{"formula": "CsRbLa2O4", "sg": "P-6m2", "case": "(11-20) surface, 3.7 Å film", "xc": "HSEsol", "calculated min. direct gap [eV]": 3.080}
{"formula": "PbRuO3", "sg": "P6_3mc", "xc": "SG4", "volume [Å³/atom]": 14.6}
{"formula": "In6Ga2TeSe7", "sg": "Cm", "case": "2D sheet, 2 monolayers", "xc": "PET-OMat-S+D3(BJ) (machine-learned potential)", "cleavage energy [J/m^2]": 0.30}
{"formula": "Mn2Ta2O7", "sg": "C2/m", "case": "(010) surface plane, thickness t = 8.9 Å", "xc": "r²SCAN", "remark": "not the ground state", "largest on-site spin moment [μB]": 4.304}
{"formula": "FePt2Ni", "sg": "I-4m2", "case": "(100) surface plane, thickness t = 7.4 Å", "xc": "r2SCAN+rVV10", "vacuum work function [eV]": 4.95}
{"formula": "Ti5Sb", "sg": "Cmmm", "case": "(010) surface plane, thickness t = 19.5 Å", "xc": "LDA", "remark": "doubtful: it includes the strain energy of another functional's geometry", "specific surface energy [J/m^2]": 2.48}
{"formula": "HfRuSi", "sg": "Pnma", "case": "(100) surface plane, thickness t = 12.7 Å", "xc": "HSE06", "DOS within ~0.2 eV of EF [states/eV per atom]": 0.433}
{"formula": "monoclinic Ga2S3", "sg": "Cc", "xc": "PBE0", "calculated widest DOS gap near the Fermi level EF [eV]": 3.662, "calculated ε(lowest unoccupied) − ε(highest occupied) [eV]": 3.662, "measured": "band gap = 3.2 eV"}
{"formula": "SnAs", "sg": "I4mm", "case": "(100) surface plane, thickness t = 7.9 Å", "xc": "r²SCAN", "specific surface energy [J/m^2]": 0.56}
{"formula": "Pd6NiAl2", "case": "slab model of the (001) surface, film thickness ca. 12 Å, Miller indices {110} referred to the underlying tetragonal lattice", "xc": "r²SCAN", "vacuum work function [eV]": 4.83}
{"formula": "Ba6Ni5O15", "sg": "R32", "case": "substitutional Co on the Ni site (Co_Ni) (site 3 of 3), 1 in every 5 substituted", "xc": "HSE06", "calculated ε(lowest unoccupied) − ε(highest occupied) [eV]": 1.625, "total magnetization of the cell [μB]": 3, "largest on-site spin moment [μB]": 1.906}
{"formula": "wurtzite MgSe", "case": "substitutional Sb on the Mg site (Sb_Mg), 1 in every 24 substituted", "xc": "AM05", "remark": "doubtful: it includes the strain energy of another functional's geometry", "substitution energy [eV]": 3.83}
{"formula": "In4N3As", "sg": "Cm", "case": "Ge substituting for In (next to 4 N), 1 in 16", "xc": "r²SCAN", "DOS within ~0.4 eV of EF [states/eV per atom]": 0.082}
{"formula": "ScPtCu", "sg": "I4mm", "case": "(100) surface plane, thickness t = 6.7 Å", "xc": "r²SCAN", "⟨dNN⟩ [Å]": 2.620, "film thickness (nucleus to nucleus) [Å]": 4.993, "shortest interatomic distance [Å]": 2.591}
{"formula": "Zr4IrGa", "sg": "I422", "case": "neutral Ir vacancy (V_Ir), relative to the pure elements, supercell of 24 atoms", "xc": "PET-OMAD-S (machine-learned potential)", "energy of formation [eV]": 2.45}
{"formula": "Hf5Fe4Zn", "sg": "P4/mmm", "case": "(101) surface plane, thickness t = 12.2 Å", "xc": "HSE06", "calculated band gap Eg [eV]": 0.00}